A Zn atom (with a share of the trapped electrons; neighbours O at 2.00, 2.02 and 2.07 Å; nearest metal In at 2.60 Å; 4.19 Å from the defect) at interstitial H (charge -1; as a hydroxyl; nearest metals Zn at 2.4 Å, In at 2.6 Å, Ga at 2.6 Å, In at 2.7 Å and In at 2.9 Å) in non-crystalline In–Ga–Zn oxide with [In]:[Ga]:[Zn] = 3:1:1 was studied in HSE06 ΔSCF on r2SCAN geometries (remark: not checked against measurements; a learned potential made the glass; metals trap two of the electrons, and in HSE06 such forms are almost never as stable as charge +1; includes a lasting rearrangement of the glass; without the cell's charged background, about 0.2 eV higher per unit of positive charge), where its zinc 2p core-level binding energy minus its mean value in the film without defects equals 0.15 eV.
Within r2SCAN ΔSCF, a Zn atom (neighbours O at 1.92, 2.00 and 2.06 Å; H at 1.64 Å; nearest metal Zn at 2.98 Å; 1.64 Å from the defect) at an O vacancy holding one H (charge -1; as H on metal; the missing O was bonded to 2 In and 2 Zn; nearest metals In at 1.7 Å, In at 2.1 Å, Zn at 2.3 Å, Zn at 2.3 Å and In at 3.2 Å) in non-crystalline In–Ga–Zn oxide with [In]:[Ga]:[Zn] = 4:2:3 (remark: not checked against measurements; a learned potential made the glass; metals trap two of the electrons, and in HSE06 such forms are almost never as stable as charge +1; without the cell's charged background, about 0.2 eV higher per unit of positive charge) is found to have a zinc 2p core-level binding energy minus its mean value in the film without defects of -0.01 eV.
Within LAK ΔSCF on r2SCAN geometries, a Zn atom (neighbours O at 1.96, 2.04, 2.04 and 2.50 Å; H at 1.68 Å; nearest metal Zn at 2.94 Å; 1.68 Å from the defect) at an O vacancy holding two H (charge 0; as two H on metals; the missing O was bonded to 2 In and 2 Zn; nearest metals In at 2.0 Å, Zn at 2.1 Å, Zn at 2.2 Å, In at 2.9 Å and Ga at 3.1 Å) in non-crystalline In–Ga–Zn oxide with [In]:[Ga]:[Zn] = 1:1:4 (remark: not checked against measurements; a learned potential made the glass) is found to have a zinc 2p core-level binding energy minus its mean value in the film without defects of 0.34 eV.
A metal with a share of the trapped electrons at interstitial H (charge -1; with two electrons trapped on metals) in a-Ga-Zn-O (cation ratio Ga:Zn = 1:1) was studied in r2SCAN ΔSCF (remark: not checked against measurements; a learned potential made the glass; without the cell's charged background, about 0.2 eV higher per unit of positive charge; some sites may ionize in a larger cell; most sites include a lasting rearrangement of the glass), where its Zn 2p core-level shift (CLS) averaged over the 5 sites with 2 O as bonded neighbours and referenced to the mean Zn binding energy in the defect-free film equals 0.29 eV and its Zn 2p core-level shift (CLS) averaged over the 22 sites with 3 O as bonded neighbours and referenced to the mean Zn binding energy in the defect-free film equals -0.18 eV.
Within LAK ΔSCF on r2SCAN geometries, a Zn atom (with a share of the trapped electrons; neighbours O at 1.93, 1.97 and 2.16 Å; nearest metal Zn at 2.38 Å; 1.95 Å from the defect) at an O vacancy (charge 0; the missing O was bonded to 5 Zn; nearest metals Zn at 1.9 Å, Zn at 2.0 Å, Zn at 2.1 Å, Zn at 2.4 Å and Zn at 2.6 Å) in a-Ga-Zn-O (cation ratio Ga:Zn = 1:5) (remark: not checked against measurements; a learned potential made the glass) is found to have a zinc 2p core-level binding energy minus its mean value in the film without defects of -0.08 eV.
Within LAK ΔSCF on r2SCAN geometries, a random atom in non-crystalline In–Ga–Zn oxide with [In]:[Ga]:[Zn] = 3:2:1 (defect-free) (remark: not checked against measurements; a learned potential made the glass) is found to have a mean Zn 2p core-level binding-energy shift over 16 sites (relative to the Zn mean in the defect-free film) of -0.01 eV, a lowest of 16 site-resolved zinc 2p binding-energy shifts, with the zinc mean in the defect-free film taken as zero of -0.48 eV, a highest Zn 2p core-level shift among 16 sites, relative to the mean Zn 2p binding energy of the defect-free film of 0.31 eV, a 1-standard-deviation spread of the Zn 2p XPS chemical shift over 16 sites of 0.22 eV, a Zn 2p core-level shift (CLS) averaged over the 9 sites with 4 O as bonded neighbours and referenced to the mean Zn binding energy in the defect-free film of 0.09 eV and a Zn 2p core-level shift (CLS) averaged over the 6 sites with 5 O as bonded neighbours and referenced to the mean Zn binding energy in the defect-free film of -0.17 eV.
Within r2SCAN ΔSCF on HSE06 geometries, a Zn atom (bonded to 3 O at 1.93 to 2.09 Å and 1 N at 1.95 Å; bonded to the added N; 1.4 Å into the amorphous InGaZnO4 from the interface) at an O vacancy with added N (charge -1; 2.2 Å into the amorphous InGaZnO4 from the interface) in a stack of a-SiO₂/a-InGaZnO₄ stack (model 2) (remark: atoms' shifts narrowly missed their lab check; one small model of the interface; includes a wider rearrangement of the stack) is found to have a Zn 2p binding energy shift relative to the average inside the defect-free amorphous InGaZnO₄ of -0.20 eV.
Within HSE06 ΔSCF on r2SCAN geometries, a Zn atom (with a share of the trapped electrons; neighbours O at 1.91, 2.05 and 2.31 Å; nearest metal Zn at 2.34 Å; 4.9 Å from the defect) at interstitial H (charge -1; as a hydroxyl; nearest metals Zn at 2.4 Å, Zn at 2.4 Å, Zn at 2.4 Å, Zn at 2.7 Å and Ga at 2.9 Å) in a-Ga-Zn-O (cation ratio Ga:Zn = 1:2) (remark: not checked against measurements; a learned potential made the glass; it may ionize in a larger cell; metals trap two of the electrons, and in HSE06 such forms are almost never as stable as charge +1; includes a lasting rearrangement of the glass; without the cell's charged background, about 0.2 eV higher per unit of positive charge) is found to have a zinc 2p core-level binding energy minus its mean value in the film without defects of -0.55 eV.
A Zn atom (neighbours O at 1.88, 2.03 and 2.20 Å; H at 1.56 Å; nearest metal Zn at 2.59 Å; 1.56 Å from the defect) at an O vacancy holding one H (charge -1; as H on metal; the missing O was bonded to 1 In and 3 Zn; nearest metals Zn at 1.6 Å, Zn at 1.9 Å, In at 2.1 Å, Zn at 2.5 Å and Zn at 3.1 Å) in a-In-Zn-O (cation ratio In:Zn = 1:5) was studied in r2SCAN ΔSCF (remark: not checked against measurements; a learned potential made the glass; it may ionize in a larger cell; metals trap two of the electrons, and in HSE06 such forms are almost never as stable as charge +1; without the cell's charged background, about 0.2 eV higher per unit of positive charge), where its zinc 2p core-level binding energy minus its mean value in the film without defects equals 0.25 eV.
A vacancy of Zn next to interstitial H in zinc-blende ZnS (F-43m) (charge -1, atom: Zn with 4 S at 2.27 to 2.38 Å, 3.7 Å from the defect) was studied in HSE06 ΔSCF on r2SCAN geometries (remark: such values missed their lab check, which had only other elements), where its Zn 2p BE shift vs. pristine crystal equals -0.59 eV.
Within r2SCAN ΔSCF, a Zn atom (with a share of the trapped electrons; neighbours O at 1.91, 1.99 and 1.99 Å; nearest metal In at 2.62 Å; 4.74 Å from the defect) at interstitial H (charge -1; as a hydroxyl; nearest metals Zn at 2.3 Å, Zn at 2.5 Å, Zn at 2.7 Å, In at 2.7 Å and In at 2.7 Å) in a-In-Zn-O (cation ratio In:Zn = 1:3) (remark: not checked against measurements; a learned potential made the glass; it may ionize in a larger cell; metals trap two of the electrons, and in HSE06 such forms are almost never as stable as charge +1; without the cell's charged background, about 0.2 eV higher per unit of positive charge) is found to have a zinc 2p core-level binding energy minus its mean value in the film without defects of 0.02 eV.
A Zn substitutional on Ga next to a Li interstitial defect in monoclinic Ga₂O₃ (charge 0, on the Ga site with 6 O at 1.94 to 2.07 Å, atom: Zn with 6 O at 1.91 to 2.29 Å and 1 Li at 2.25 Å, part of the defect) was studied in PBEsol ΔSCF on r2SCAN geometries (remark: such values missed their lab check, which had only other elements), where its Zn 2p BE shift referenced to the zinc-on-gallium defect with charge -1 equals 0.79 eV.
Within r2SCAN ΔSCF, a Zn atom (neighbours O at 1.97, 2.02 and 2.12 Å; H at 1.61 Å; nearest metal Ga at 2.86 Å; 1.61 Å from the defect) at an O vacancy holding two H (charge 0; as two H on metals; the missing O was bonded to 1 Ga and 3 Zn; nearest metals Zn at 1.7 Å, Zn at 2.0 Å, Ga at 2.3 Å, Zn at 2.9 Å and Ga at 3.2 Å) in amorphous In-Ga-Zn oxide (In:Ga:Zn = 1:3:2) (remark: not checked against measurements; a learned potential made the glass) is found to have a zinc 2p core-level binding energy minus its mean value in the film without defects of 0.68 eV.
A Zn atom (bonded to 1 H at 1.63 Å and 3 O at 1.97 to 2.03 Å; bonded to the added H; 5.9 Å into the amorphous InGaZnO4 from the interface) at an O vacancy with added 2 H (charge +2; 6.8 Å into the amorphous InGaZnO4 from the interface) in a stack of bilayer of a-Al₂O₃ on top of a-InGaZnO₄ was studied in HSE06 ΔSCF (remark: atoms' shifts narrowly missed their lab check; one small model of the interface; includes a wider rearrangement of the stack; atoms move off their sites), where its XPS binding-energy shift of Zn 2p from the same atom's defect-free value equals 0.44 eV.
A Zn atom (neighbours O at 1.93, 1.95 and 1.96 Å; H at 1.73 Å; nearest metal Zn at 3.00 Å; 1.73 Å from the defect) at an O vacancy holding one H (charge -1; as H on metal; the missing O was bonded to 2 In and 2 Zn; nearest metals Zn at 2.0 Å, In at 2.0 Å, Zn at 2.2 Å, In at 2.4 Å and Zn at 3.1 Å) in non-crystalline In–Ga–Zn oxide with [In]:[Ga]:[Zn] = 5:1:6 was studied in HSE06 ΔSCF on r2SCAN geometries (remark: not checked against measurements; a learned potential made the glass; it may ionize in a larger cell; metals trap two of the electrons, and in HSE06 such forms are almost never as stable as charge +1; without the cell's charged background, about 0.2 eV higher per unit of positive charge), where its zinc 2p core-level binding energy minus its mean value in the film without defects equals 0.03 eV.
Within LAK ΔSCF on r2SCAN geometries, a Zn atom (neighbours O at 1.95, 1.96 and 1.97 Å; H at 1.70 Å; nearest metal Ga at 2.96 Å; 1.7 Å from the defect) at interstitial H (charge -1; as H on metal; nearest metals Zn at 1.7 Å, Ga at 1.7 Å, Ga at 2.6 Å, Ga at 2.6 Å and Ga at 3.3 Å) in a-Ga-Zn-O (cation ratio Ga:Zn = 5:1) (remark: not checked against measurements; a learned potential made the glass; usually not the lowest form at this charge; without the cell's charged background, about 0.2 eV higher per unit of positive charge) is found to have a zinc 2p core-level binding energy minus its mean value in the film without defects of 0.05 eV.